Calculated properties

[PBEsol] CaTaNb2O6 in Amm2, -1.5% (100) biaxial strain: longest distance from Nb to its first shell of neighbours = 2.156 Å, strain normal to the (100) plane = 0.858 %
[PBE] V2TaNbO8 in C2/m, -1.5% uniaxial deformation along [100]: longest distance from Nb to its first shell of neighbours = 2.017 Å, mean transverse strain = 0.556 %
[r2SCAN] TaNbAsP in Imm2, +1.5% (001) biaxial strain: longest distance from Nb to its first shell of neighbours = 2.625 Å, strain normal to the (001) plane = -1.326 %
[PBE] Lu2TaNbO8 in P2, -2.4% (010) biaxial strain: longest distance from Nb to its first shell of neighbours = 1.983 Å, strain normal to the (010) plane = 3.804 %
[r2SCAN] Ti2NbN3 in Immm: longest distance from Nb to its first shell of neighbours = 2.203 Å
[r2SCAN] ZrNbN2 in Imma, +0.5% uniaxial strain along [100]: longest distance from Nb to its first shell of neighbours = 2.252 Å, mean transverse strain = -0.158 %
[r2SCAN] Ti2NbCo9 in Cmmm, +3.6% uniaxial deformation along [100]: longest distance from Nb to its first shell of neighbours = 2.609 Å, mean transverse strain = -0.916 %
[PBE] ordered Ta0.25Nb0.75N in Pmm2, -2% (001) biaxial strain: longest distance from Nb to its first shell of neighbours = 2.214 Å, strain normal to the (001) plane = 1.328 %
[PBE+D3(BJ)] Li2Nb4O11 in C2/m, P = 6 GPa: longest distance from Nb to its first shell of neighbours = 2.087 Å, change in volume = -8.761 %
[PBE] Nb2O5 in Pbam, -1.5% (001) biaxial strain: longest distance from Nb to its first shell of neighbours = 2.098 Å, strain normal to the (001) plane = -0.402 %
[PBE] Ta2NbAsO10 in Pm, at 5 GPa: longest distance from Nb to its first shell of neighbours = 2.236 Å, change in volume = -2.983 %
[PBE+D3(BJ)] NbS2Cl2 in C2/m, -3.6% uniaxial deformation along [001]: longest distance from Nb to its first shell of neighbours = 2.879 Å, mean transverse strain = 0.637 %
[PBE] NbWMo2 in Pm, -3% (001) biaxial strain: longest distance from Nb to its first shell of neighbours = 2.868 Å, strain normal to the (001) plane = 3.387 %
[r2SCAN] Rb2TaNbO6 in Pmm2, P = 5 GPa: longest distance from Nb to its first shell of neighbours = 2.137 Å, change in volume = -3.957 %
[PBEsol] Nb2MoVO8 in Pm, -1% uniaxial deformation along [100]: longest distance from Nb to its first shell of neighbours = 2.068 Å, mean transverse strain = 0.397 %
[PBE] Nb4AsP3 in C2, -2% uniaxial strain along [010]: longest distance from Nb to its first shell of neighbours = 2.588 Å, mean transverse strain = 0.515 %
[PBE] ordered Ta0.75Nb0.25C in Cmmm, -1.5% uniaxial deformation along [001]: longest distance from Nb to its first shell of neighbours = 2.254 Å, mean transverse strain = 0.354 %
[PBE] Hf5NbN6 in C2/m, -0.75% (001) biaxial strain: longest distance from Nb to its first shell of neighbours = 2.301 Å, strain normal to the (001) plane = 0.606 %
[r2SCAN] TiNbSiGe in Pmm2, +2% biaxial strain in the (001) plane: longest distance from Nb to its first shell of neighbours = 3.151 Å, strain normal to the (001) plane = -1.795 %
[r2SCAN] Nb2MoSi6 in C222, -1.5% (001) biaxial strain: longest distance from Nb to its first shell of neighbours = 2.745 Å, strain normal to the (001) plane = 0.727 %
[r2SCAN] Nb3V2CN4 in Amm2, +1.5% (010) biaxial strain: longest distance from Nb to its first shell of neighbours = 2.246 Å, strain normal to the (010) plane = -0.912 %
[PBE] Nb3MoRu5Co3 in Pmm2, +2% uniaxial strain along [001]: longest distance from Nb to its first shell of neighbours = 2.952 Å, mean transverse strain = -0.692 %
[r2SCAN+D3(BJ)] NbMo3Se8 in Pmm2, -3% uniaxial deformation along [001]: longest distance from Nb to its first shell of neighbours = 2.562 Å, mean transverse strain = 0.689 %
[PBE+D3(BJ)] NbOI2 in C2, -1% uniaxial deformation along [001]: longest distance from Nb to its first shell of neighbours = 2.041 Å, mean transverse strain = 0.275 %